DFT results

r2SCAN meta-GGA predicts that oxygen vacancy with 2 incorporated fluorine atoms near the interface of amorphous HfO2 on amorphous InGaZnO4 (0.0 angstroms inside the HfO2 (amorphous) from interface 1) (remark: one site in one model; includes a wider rearrangement of the stack; a lower structure may be missing; not checked against measurements) has a binding energy (positive if bound) relative to 2 separate atoms of interstitial F 5.5 Å into the amorphous HfO2, Fermi level at the VBM of amorphous InGaZnO4 of 2.67 eV and an EB (bound if positive) relative to 2 separate interstitial F atoms at 5.5 Å in a-HfO2, for EF = E_midgap(a-InGaZnO4) of 1.16 eV.